First-principles data

[ωB97M-V//PBE0-D3(BJ)] gaseous [MoH4]2 (remark: spin-contaminated): multiplicity (2S + 1) of the ground state = 1